First-principles data

Formula, Symmetry, Theory, Convex hull distance ΔE_hull [meV atom⁻¹], Atomization energy per atom [eV atom⁻¹], D_calc [g cm⁻³]
CrSeS, P-6m2, r2SCAN+rVV10, 214, 3.78, 4.85